{"compound": "Ir₅Al₄Ge", "space_group": "No. 123", "system": "+2% strain applied along the [110] axis", "method": "v2-sregTM", "density of states within about 0.2 eV of the Fermi energy [states/eV per atom]": 0.347}
{"compound": "Mg₄Au₄AlGa₃", "space_group": "No. 215", "method": "HSE06 hybrid DFT", "average volume per atom [A^3/atom]": 20.1}
{"compound": "Ag₄CuSi", "space_group": "No. 123", "method": "DFT (PBEsol)", "density of states within about 0.2 eV of the Fermi energy [states/eV per atom]": 0.373, "G_VRH [GPa]": 13.30, "VRH Young's modulus [GPa]": 38.20, "C11 [GPa]": 132.5, "C12 [GPa]": 79.59, "C13 [GPa]": 86.04}
{"compound": "KLiZnTe₂", "space_group": "No. 119", "method": "DFT (PBEsol)", "formation energy per atom [eV per atom]": -0.82}
{"compound": "IrIn6", "space_group": "P4/mmm", "system": "at 4 GPa", "method": "HISS", "remark": "without LO-TO splitting", "highest-frequency Γ mode without LO–TO splitting [cm⁻¹]": 182}
{"compound": "Mo₆IrCu", "space_group": "No. 123", "method": "DFT (PBEsol)", "lowest zone-centre optic mode frequency (negative when imaginary) [cm⁻¹]": 118.8, "basal-plane ρ_e-ph at 300 K [μΩ·cm]": 15.73, "c-axis resistivity due to electron-phonon scattering at 300 K [μΩ·cm]": 19.18, "EPC constant λ": 0.681, "electron mean free path λ (300 K) [nm]": 4.448}
{"compound": "InGaB₂N₄", "space_group": "No. 121", "method": "DFT (PBEsol)", "formation energy per atom [eV per atom]": -0.36}
{"compound": "EuIrCuZn", "space_group": "No. 160", "method": "PBEsol+U", "density of states within about 0.2 eV of the Fermi energy [states/eV per atom]": 0.441, "avg. Fermi velocity v_F [10⁵ m/s]": 4.658, "spin polarization near E_F [%]": 10.12, "largest atomic spin magnetic moment [μ_B]": 6.731}